{"formula": "B-for-Si substitution at the (011) twin interface in MnP-type NiSi", "case": "area per solute atom of 0.66 nm²", "xc": "DFT (r2SCAN)", "remark": "not checked against measurements", "segregation energy from a substitutional site in bulk NiSi (negative if bound) (most stable site) [eV]": -0.19}
{"formula": "Ge dangling bond backed by two Si and one Ge near the interface of SiO2 on relaxed Si0.25Ge0.75(001)", "case": "1.4 Å into the Si0.25Ge0.75 from interface 1, total charge 0, reaction: Ge• + HF → Ge-F + H", "xc": "RPBE", "remark": "one path at one site in one model; the released atom ends up bonded, not free; not checked against measurements", "energy of the initial state relative to the neutral dangling bond alone and HF in the gas [eV]": 0.24, "energy of the transition state relative to the neutral dangling bond alone and HF in the gas [eV]": 1.73, "reaction energy from separated reactants to separated products [eV]": 1.67}
{"formula": "sliding α-In2Se3 vdW bilayer (inner cation planes fourfold coordinated, initial stacking AcBbA BcCaB, final stacking AcBbA CaAbC)", "case": "strain: -2% biaxial, stacking order: bottom → top, anions: uppercase", "xc": "optB86b-vdW", "remark": "not checked against measurements; a layer's own planes slip at some shifts, so it may keep its form only by symmetry; sensitive to the choice of valence shells; a change to the β form may be easier than sliding", "sliding barrier [meV per unit cell]": 18.24, "sliding barrier per area [meV/Å²]": 1.339}
{"formula": "rhombohedral perovskite lanthanum aluminum oxide", "case": "point defect V(La), most favourable atomic arrangement for each defect charge", "xc": "HSEsol", "remark": "not checked against measurements", "transition level above valence band (-1/-2) [eV]": 0.59}
{"formula": "SiH2(NEt2)2 adsorbed on Si(111), with one H on each top Si atom", "case": "0.65 intact molecules per nm²", "xc": "r2SCAN+rVV10", "net Bader charge on the adsorbate [e]": -0.02, "vacuum level shift on adsorption [eV]": 0.15}
{"formula": "a-HfO2 slab with 6.7 surface OH per nm²", "case": "reaction O-H* + Hf(OtBu)4 → O-Hf(OtBu)3* + tBuOH (Hf(OtBu)4 = tetrakis(tert-butoxo)hafnium) at a full inhibitor layer of bis(dimethylamino)dimethylsilane (bound by SiMe2(NMe2)2 + H* → SiC4H12N* + C2H7N; 1.7 per nm²), less one molecule per cell,, at a gas pressure of 10 Pa, in a 1.19 nm² simulation cell", "xc": "transition-state theory on optB88-vdW//r2SCAN+rVV10", "remark": "not checked against measurements; one patch of a glass that a learned potential made; with estimated vibrations", "log10 of the reverse rate constant in s⁻¹ (250 °C)": 10.6, "log10 of the reaction probability per collision (250 °C)": 0.0}
{"formula": "a-InGaZnO4 model prepared by cooling at 3 K/ps", "case": "O atom (bonded to 1 In, 1 Ga and 2 Zn; 3.32 Å from the defect) at interstitial H (charge -1; as a hydroxyl; nearest metals Zn at 2.3 Å, Zn at 2.6 Å, Zn at 2.6 Å, In at 2.7 Å and Zn at 2.9 Å)", "xc": "HSE06 on r2SCAN geometries", "remark": "such values missed their lab check; a learned potential made the glass; metals trap two of the electrons, and in HSE06 such forms are almost never as stable as charge +1; includes a lasting rearrangement of the glass", "quadrupole coupling C_Q of ¹⁷O [MHz]": 2.63}
{"formula": "diffusion of the interstitial O along the Σ3 (112)[1-10] symmetric tilt grain boundary in CsCl-type IrAl", "xc": "DFT-PBEsol", "remark": "not checked against measurements", "segregation energy from the same defect in bulk IrAl (negative if bound) [eV]": -1.83}
{"formula": "C at the asymmetric 70° grain boundary (10 -6 -4 1)/(8 -6 -2 -9) in hcp Ru", "case": "lowest arrangement found, 1.99 solute atoms per nm²", "xc": "r2SCAN + Landauer transport", "remark": "this method missed its lab check on pure metals' clean boundaries; the solute changed the boundary's structure; a lower structure may exist", "specific resistance added to the clean boundary's [fΩ m²]": -0.026, "specific resistance [fΩ m²]": 0.733, "mean electron reflection probability (incident from the (10 -6 -4 1) grain) [%]": 50.7, "mean electron reflection probability (incident from the (8 -6 -2 -9) grain) [%]": 56.6, "Landauer conductance per area [×10¹⁵ S/m²]": 0.7314}
{"formula": "methylated a-SiO2 (SiOCH model) with 2.8 Si-CH3 and 1.4 OH per nm²", "case": "reaction C6H15Si* + H2 → C6H16Si + H* at a full inhibitor layer of butyl(dimethylamino)dimethylsilane (bound by SiMe2(nBu)(NMe2) + H* → SiC6H15* + C2H7N; 0.7 per nm²), surface cell area 1.45 nm²", "xc": "rev-vdW-DF2//r2SCAN+rVV10", "remark": "r2SCAN+rVV10 missed its lab check on layers' densities and losses; one patch of a glass that a learned potential made; the slab may have a lower form", "activation barrier (from the adsorbed state) [eV]": 2.50, "transition-state energy (relative to the separated reactants) [eV]": 2.46, "reaction energy (from the separated reactants to the adsorbed products) [eV]": 1.03, "reaction energy (from the separated reactants to the separated products) [eV]": 1.58, "desorption energy of the gaseous product [eV]": 0.55}
{"formula": "bare Cu(111) surface", "case": "ordered monolayer of the phosphonic acid C8H19O3P (R-PO(OH)2 → RPO3* + H2, R = octyl), molecular coverage 3.64 nm⁻², 1 per periodic cell", "xc": "rev-vdW-DF2", "number of gauche bonds in the tails [per cell]": 0, "mean number of bonds to the surface [per molecule]": 5, "mean bond length from the molecule's O to the surface's Cu [Å]": 2.09}
{"formula": "clean Mo(110) surface", "case": "inhibitor layer of pinacolborane (bound by HBpin → BC6H12O2* + ½ H2), surface cell area 1.54 nm²", "xc": "rev-vdW-DF2//r2SCAN+rVV10", "remark": "r2SCAN+rVV10 missed its lab check on layers' densities and losses; this form may be reached only by further steps", "saturation coverage (until sites run out or further molecules gain over 1.8 eV less than the first) [molecules per nm²]": 2.6}